Simulation summary

formula & case & functional & remark & result \\
\hline
bare α-Al2O3(0001) & surface Al atom (bonded to 3 O, and to Cl of the adsorbate; 0.3 Å above the adsorbate-free surface's top heavy atom) beside intact adsorbed SiH3Cl, coverage 0.73 per nm² & r2SCAN on r2SCAN+rVV10 geometries & partly dissociated, with a bond stretched by over 18%; at best metastable, as a reacted form is lower; a bond of the surface opens & net Bader charge of the aluminum atom in the ground state 2.47 e; atoms-in-molecules (AIM) charge on Al with the core vacancy present and its charge counted 2.91 e \\
AlN(10-10), with one F on each top Al and one H on each top N & surface Al atom (bonded to F and 3 N, and to N of the adsorbate; 1.2 Å below the adsorbate-free surface's top heavy atom) beside intact adsorbed Hf(NMe2)4, coverage 1.08 per nm² & r2SCAN on r2SCAN+rVV10 geometries & - & net Bader charge of the aluminum atom in the ground state 2.44 e; atoms-in-molecules (AIM) charge on Al with the core vacancy present and its charge counted 2.66 e \\
uncovered (111) face of aluminum & surface Al atom (bonded to H and 7 Al; 0.2 Å above the adsorbate-free surface's top heavy atom) beside the adsorbed product of the step H2O → OH* + H* (H2O dissociates at a bond to H), coverage 0.91 per nm² & r2SCAN on r2SCAN+rVV10 geometries & the product may have lower forms & net Bader charge of the aluminum atom in the ground state 0.69 e; atoms-in-molecules (AIM) charge on Al with the core vacancy present and its charge counted -0.77 e \\
an extra Al atom in amorphous La2Hf2O7 & charge +1, mean over cells' lowest sites & r²SCAN & a learned potential made the glass; charge or spin leaves the guest in some cells & net atomic charge of Al from Bader analysis 2.00 e; net spin magnetization 0.0 μ_B \\
bare W(110) & Al atom (in C2H6Al; bonded to 2 C, and to 4 W of the surface) of the adsorbed product of the step AlHMe2 → AlMe2* + H*, coverage 0.88 per nm² & r2SCAN on r2SCAN+rVV10 geometries & the product may have lower forms & net Bader charge of the aluminum atom in the ground state 1.77 e; atoms-in-molecules (AIM) charge on Al with the core vacancy present and its charge counted 0.84 e; number of electrons gained by the adsorbate on core-hole formation from Bader analysis, which overestimates the charge transfer 1.63 \\